DFT results

At the one-shot HSE06 on r²SCAN+rVV10 orbitals and geometries level, a vacuum-separated HfO2 (011) slab containing 5 cation planes and constructed from the non-centrosymmetric orthorhombic structure (space group Pca2_1) (polar axis c, bare) (remark: not checked against measurements) shows an energy of the crystal that it was cut from relative to the bulk monoclinic (P21/c) phase of 71.9 meV per cation.